Simulation summary

DFT-r2SCAN gives Cd1 Cu2 Ge1 S2 Te2 (space group No. 42) (remark: without LO-TO splitting) a top optical phonon of 312 cm-1. DFT-r2SCAN gives B4Al3Sb4As3 (space group R3m) a density of 4.869 g/cm³, a mean distance to the nearest neighbour of 2.300 Å, a lattice constant a of 3.837 Å, a lattice constant c of 67.09 Å and a mean distance from the B site to its 4 nearest neighbours of 2.302 Å. vdW-DF2 predicts that BaCaRh2Ge2 (barium calcium rhodium germanide) (space group No. 99) has a density of states within about 0.2 eV of the Fermi level of 0.570 states/eV per atom. DFT-PBEsol gives ScNbO4 (scandium niobium oxide) (space group No. 36) (ε_biax = +0.8% in the (001) plane) (remark: without LO-TO splitting) a top optical phonon of 937 cm-1. r2SCAN+D3(BJ) predicts that chalcopyrite CuGaSe2 (space group No. 122) (ε_biax = +0.75% in the (110) plane) has an energy relative to the unstrained cell of 1.021 meV/atom and a mean in-plane stress, positive in tension of 1.011 GPa. DFT-PBEsol predicts that CaAg2S2 (space group P-3m1) (remark: doubtful) has a static permittivity of 15.7. DFT-PBEsol predicts that cubic CsVF3 (remark: doubtful) has a mean electron mass of 1.62 m_e. DFT-PBEsol predicts that RhCu2Ga intermetallic (space group No. 123) has a volume of 12.5 Å³/atom. DFT-r2SCAN predicts that SrRhZn intermetallic (space group No. 187) has a resistivity times mean free path, ρλ (in the basal plane) of 13.92 10⁻¹⁶ Ω m² and a resistivity times mean free path, ρλ (along c) of 37.60 10⁻¹⁶ Ω m². HSE12 gives Mg2 Se1 Te1 (space group No. 160) (ε_biax = -3.6% in the (0001) plane) a volume of 28.3 Å³/atom. mBEEF predicts that TaNb5 intermetallic (space group No. 65) has a volume of 17.5 Å³/atom. DFT-r2SCAN predicts that CsKBr2 (cesium potassium bromide) (space group No. 166) has a volume of 42.1 Å³/atom.